DFT results

When GdInO3 in P63cm is calculated with HSE06 (on a learned potential's structures, which DFT didn't relax again where its forces were small, with any size correction from that potential's own relaxations, and in HSE06's lattice), the migration barrier for interstitial Cu along the easiest path, by HSE06 is 0.589 eV.
When AgCd2AlSe2S2 in Cm, #8 is calculated with G0W0 from r2SCAN (with r2SCAN's spin-orbit coupling added), the calculated least direct gap by G0W0 with spin-orbit coupling is 1.84 eV and the calculated excess of the least direct gap over the band gap by G0W0 with spin-orbit coupling is 0.00 eV.
We ran r²SCAN on Cd2SnGeP4 in I-4, #82 and found that its binding energy of a hydrogen-like donor is 6.8 meV, its orbital radius of a hydrogen-like donor is 79.0 Å and its static permittivity that screens a point charge is 13.4.
When ZrTaS4 in P2/m, #10 is calculated with r2SCAN+rVV10, the net magnetic moment is 0.00 μB/atom.
When the Mn4Co5Ga (101) surface in P4/mmm, #123 is calculated with r²SCAN, the surface energy is 2.17 J/m2.
When TlAgCd2Se4 in I-42m, #121 is calculated with r²SCAN, the net magnetic moment is 0.00 μB/atom.
We ran r²SCAN on La7InNb24O72 in Cm, #8 and found that its calculated band gap is 2.47 eV.
When Ba3Ta2O8 in R-3m, #166 is calculated with DD-RSH-CAM with spin-orbit coupling, the calculated band gap is 7.66 eV.
When TaCo2B3 in Pnma, #62 is calculated with r²SCAN, the net magnetic moment is 0.29 μB/atom.
When the Ag(AsF6)F (011) surface in Pnma, #62 is calculated with r2SCAN+rVV10, the ionization energy is 9.64 eV.
When InGa2AlO6 in Pna21, #33 is calculated with HSE06, the calculated band gap is 4.22 eV.
We ran r²SCAN on helium at an interstitial site (He(i)) in monoclinic Nb6C5 and found that its volume that one added He atom takes up is 5.7 Å³ and its change of the cell's net moment with one He atom added is 0.00 μB.